Simulation summary

At the RPBE//r2SCAN+rVV10 level, the etch step (*O)SiF3 + H2O(g) + H2O(g) → *OH + H2O(g) + SiF3(OH)(g) (H2O breaking the last Si-O back bond, with a second H2O as the proton's relay; once the site has reacted with 2 HF) on α-cristobalite SiO$_2$(101) surface with 4.9 single silanols/nm² (computational cell spanning 1.63 nm² in the surface plane) (remark: r2SCAN+rVV10 missed its lab check on barriers; a higher saddle may lie on the way; the saddle covers only a later part of the step) shows a forward barrier from the adsorbed state of 1.24 eV, a ΔE$_{TS}$ vs. isolated reactants of 0.85 eV and an effective activation energy E$_a$,eff (largest rise from any state to any subsequent state, desorption included) of 1.24 eV.
According to r2SCAN+rVV10, the reaction Br* + H* → HBr(g) (recombinative desorption) at facing atoms of two dimer rows (Ge-Br and Ge-H) on otherwise clean Ge(001)-(2×1) surface (cell cross-section 2.56 nm² parallel to the surface) (remark: this method missed its lab check on barriers; no saddle was found) has a ΔE‡ of 1.83 eV.
At the r2SCAN+rVV10 level, the etch step (*N)2(*NH)SiF + HF(g) + H2O(g) → (*N)(*NH)SiF2 + *NH + H2O(g) (HF breaking the Si-N back bond (to *N), with H2O as the proton's relay) on amorphous Si$_3$N$_4$ surface bearing 4.3 fluorine atoms and 4.3 NH groups per square nanometer (1.16 nm² slab cell, reaction at the Si with starting bonds of 1.59 Å to F and 1.69, 1.80 and 1.84 Å to N, of which the 1.80 Å one is cleaved) (remark: this method missed its lab check on barriers; a lower path may exist; its edge-sharing tetrahedra may be unusually reactive; one patch of a glass that a learned potential made; one site of one small amorphous model; the surface is metastable, as it has a lower form) shows a forward barrier from the adsorbed state of 1.12 eV, a ΔE$_{TS}$ vs. isolated reactants of -0.12 eV and an E$_a$,rev (from adsorbed products) of 0.80 eV.